Computed values

With rev-vdW-DF2, we obtain for adsorbed Ru(cyclo-C(CH2CH3)CCHCHCH) on the (10-15) facet of ruthenium a sum of net atomic Bader charges over the adsorbate of -0.43 e, a work function shift on adsorption at 1 adsorbate per 1.35 nm² of -0.64 eV and a harmonic ν_max of the adsorbate of 3082 1/cm.